Computed values

compound, symmetry, case, method, result
tetragonal CdO3PbZn, P4mm, -, r²SCAN+rVV10, mean atomic volume 16 Å³/atom
tetragonal NaNbO6Sb2, P4mm, at 1 GPa, r²SCAN+rVV10, calculated Eg (direct) 1.486 eV